First-principles data

compound  space group  method  result
Ca3Ir4Ge4  I-43m  r2SCAN  density 8.99 g/cm³; energy above competing phases -1 meV/atom; cohesive energy 5.32 eV/atom; states at Fermi level 0.59 per eV per atom
FeGa3 (iron trigallide)  P4_2/mnm  r2SCAN  density 7.08 g/cm³; energy above competing phases -18 meV/atom; cohesive energy 3.40 eV/atom